Computed values

When L12-ordered Pt3Co is calculated with vdW-DF-cx, the DOS near EF (about ±0.4 eV) is 1.393 states/eV per atom, the electron spin polarization in an energy window around EF is -43.92 % and the maximum spin magnetic moment on a single atom is 1.931 μB. In the lab, it shows an ordered moment of 1.64 μB (L1_2 ordered, for Co, bulk, chemically ordered, polarized neutron scattering). We ran SCAN+rVV10 on CrAl5 (space group P6322) (lattice fixed to that of MoAl5) and found that its DOS near EF (about ±0.4 eV) is 0.303 states/eV per atom. When La3Cu2 (space group Fmmm) is calculated with DFT-HSE06, the DOS near EF (about ±0.4 eV) is 0.903 states/eV per atom. When PdTe5 (space group P2/m) is calculated with SCAN, the DOS near EF (about ±0.4 eV) is 0.413 states/eV per atom. When Ni3Au3Ag2 (space group Fmm2) is calculated with DFT-PBEsol (remark: doubtful), the DOS near EF (about ±0.4 eV) is 1.185 states/eV per atom, the electron spin polarization in an energy window around EF is -34.65 %, the maximum spin magnetic moment on a single atom is 0.340 μB and the alloy formation enthalpy from the Pmm2 parent compounds Au3Ag and Ni3Ag is 59.20 meV per atom. When Nb3Ag2 (space group Fmmm) is calculated with DFT-PBEsol (remark: doubtful: it relaxed to a cell whose proportions differ from the given one's by over 8%), the DOS near EF (about ±0.4 eV) is 0.638 states/eV per atom and the max. Γ phonon freq. (computed cell) is 248.1 cm⁻¹. When Ca2PdAu (space group Immm) is calculated with AM05, the DOS near EF (about ±0.4 eV) is 0.444 states/eV per atom. When Fe2Ni4MgHgN2 (space group I4/mmm) is calculated with DFT-r2SCAN, the DOS near EF (about ±0.4 eV) is 0.531 states/eV per atom, the electron spin polarization in an energy window around EF is -33.31 %, the max. Γ phonon freq. (computed cell) is 706.3 cm⁻¹, the maximum spin magnetic moment on a single atom is 2.510 μB and the alloy formation enthalpy from the P4/mmm parent compounds FeNi2HgN and FeNi2MgN is 10.65 meV per atom. When HfWTiN3 (space group P-3m1) (on the lattice of HfZrTiN3) is calculated with HSEsol, the DOS near EF (about ±0.4 eV) is 0.390 states/eV per atom. We ran DFT-r2SCAN on NbWO4 (space group Pm) and found that its DOS near EF (about ±0.4 eV) is 0.399 states/eV per atom. We ran r²SCAN+D3(BJ) on TaMoS4 (space group P1) and found that its DOS near EF (about ±0.4 eV) is 0.435 states/eV per atom and its max. Γ phonon freq. (computed cell) is 407.7 cm⁻¹. We ran DFT-PBEsol on FeSi-type PtAl and found that its DOS near EF (about ±0.4 eV) is 0.233 states/eV per atom. When TaPd3 (space group Fmmm) is calculated with WC, the DOS near EF (about ±0.4 eV) is 0.402 states/eV per atom. We ran r²SCAN+rVV10 on ZrNbVN3 (space group P-3m1) and found that its DOS near EF (about ±0.4 eV) is 0.376 states/eV per atom. When In5GaS8 (space group I-4) (at 6 GPa) is calculated with HISS, the DOS near EF (about ±0.4 eV) is 0.087 states/eV per atom. When Si5C (space group Cm) is calculated with N12, the DOS near EF (about ±0.4 eV) is 0.114 states/eV per atom. We ran DFT-r2SCAN on W3Te4 (space group P63/m) (uniaxial strain ∥ [1-100]: +3%) and found that its DOS near EF (about ±0.4 eV) is 0.562 states/eV per atom, its energy difference ΔE with respect to the unstrained lattice is 3.440 meV per atom and its uniaxial stress (tension positive) is 1.355 GPa. We ran SOGGA on Rh2CdAu3Zn6 (space group I4mm) and found that its DOS near EF (about ±0.4 eV) is 0.268 states/eV per atom and its alloy formation enthalpy from the P4/mmm parent compounds RhAu2Zn3 and RhCd2Zn3 is -9.975 meV per atom. When HfTa4NbC6 (space group P3m1) is calculated with rSCAN, the DOS near EF (about ±0.4 eV) is 0.288 states/eV per atom. When tetragonal germanium monoarsenide is calculated with DFT-PBEsol, the DOS near EF (about ±0.4 eV) is 0.276 states/eV per atom and the max. Γ phonon freq. (computed cell) is 224.4 cm⁻¹. When BaMn2As2O (space group P4/mmm) is calculated with AM05, the DOS near EF (about ±0.4 eV) is 0.579 states/eV per atom, the electron spin polarization in an energy window around EF is -28.73 % and the maximum spin magnetic moment on a single atom is 3.042 μB. We ran DFT-r2SCAN on Mg2Sc3TiC2Sn2 (space group Fmmm) and found that its DOS near EF (about ±0.4 eV) is 0.333 states/eV per atom, its max. Γ phonon freq. (computed cell) is 595.4 cm⁻¹ and its alloy formation enthalpy from the P4/mmm parent compounds MgSc2CSn and MgTi2CSn is 12.20 meV per atom. When Ti2CoGa3 (space group P4/mmm) is calculated with DFT (LDA), the DOS near EF (about ±0.4 eV) is 0.783 states/eV per atom, the electron spin polarization in an energy window around EF is -4.43 % and the maximum spin magnetic moment on a single atom is 0.304 μB. When CrRh2Sn (space group I4/mmm) (uniaxial strain ∥ [110]: +2%) is calculated with DFT (LDA), the DOS near EF (about ±0.4 eV) is 0.742 states/eV per atom and the maximum spin magnetic moment on a single atom is 2.682 μB. When HfTiNi3W (space group R3m) is calculated with WC, the DOS near EF (about ±0.4 eV) is 1.186 states/eV per atom. We ran HISS+SOC on LaYC4 (space group Cmmm) and found that its DOS near EF (about ±0.4 eV) is 0.249 states/eV per atom and its alloy formation enthalpy from the I4/mmm parent compounds YC2 and LaC2 is 51.28 meV per atom. We ran r²SCAN+D3(BJ) on AlGa5N3P3 (space group Cm) and found that its DOS near EF (about ±0.4 eV) is 0.064 states/eV per atom, its max. Γ phonon freq. (computed cell) is 697.6 cm⁻¹ and its alloy formation enthalpy from the R3m parent compounds Al2NP and Ga2NP is 18.63 meV per atom. When Ga2SbSe4 (space group I4/m) is calculated with DFT-r2SCAN, the DOS near EF (about ±0.4 eV) is 0.383 states/eV per atom. When W4Ti2C3Si3 (space group P3m1) is calculated with DFT-PBEsol, the DOS near EF (about ±0.4 eV) is 0.502 states/eV per atom, the GH is 139.1 GPa, the Hill Young's modulus EH is 352.0 GPa, the stiffness matrix element C11 is 404.0 GPa, the stiffness matrix element C12 is 159.4 GPa and the stiffness matrix element C13 is 163.2 GPa. We ran v2-sregTM on Au (space group Fm-3m) and found that its DOS near EF (about ±0.4 eV) is 0.281 states/eV per atom, its orientationally averaged unscreened plasma frequency is 8.929 eV and its orientationally averaged ρλ figure of merit is 8.524 10⁻¹⁶ Ω m². Experimentally, Au (Fm-3m) has a plasma energy of 9.01 eV (unscreened Drude value). We ran DFT-PBEsol on RhAgTe4 (space group P2/m) and found that its DOS near EF (about ±0.4 eV) is 0.417 states/eV per atom. When Sn2STe3 (space group P-3m1) (lattice fixed to that of Mo2STe3) is calculated with optPBE-vdW, the DOS near EF (about ±0.4 eV) is 0.632 states/eV per atom.